Formula & Symmetry & Case & Functional & Remark & Result \\
\hline
PdH2 & Fm-3m & - & PBEsol & - & bulk modulus 170 GPa \\
Pt$_2$PdFe$_3$ & P3m1 & - & WC & doubtful: it includes the strain energy of another functional's geometry & energy of formation 0.0 eV/atom \\
Ta$_3$PdAu$_2$ & P4/mmm & - & rVV10 & - & density of states within about 0.2 eV of the Fermi level 0.689 states/eV per atom \\
Nb$_2$Si$_3$C$_5$ & I-4m2 & (001)-plane biaxial strain: -3.6% & SevenNet-l3i5 (machine-learned potential) & - & energy relative to the unstrained cell 24.03 meV/atom; mean in-plane stress, positive in tension -8.781 GPa \\
GaAl$_3$P$_3$Bi & R3m & - & r2SCAN & - & elastic Debye temperature 380.0 K \\
Mo$_2$CrRhN & P4/mmm & - & MACE-MPA-0 (machine-learned potential) & - & volume 13 Å³/atom \\
BaPtPb$_3$ & I4mm & - & PBEsol & doubtful & density of states within about 0.2 eV of the Fermi level 0.360 states/eV per atom \\
RuAgF$_6$ & P-31c & - & r2SCANh & - & largest spin moment on one atom 1.868 μB \\